First-principles data

According to RPBE, NiSi (MnP-type), (110) twin boundary, Cu on Ni site (solute coverage of one atom per 0.68 nm²) (remark: not checked against measurements) has a segregation energy at the most stable site, relative to a substitutional site in bulk NiSi (negative = favorable segregation) of -0.26 eV.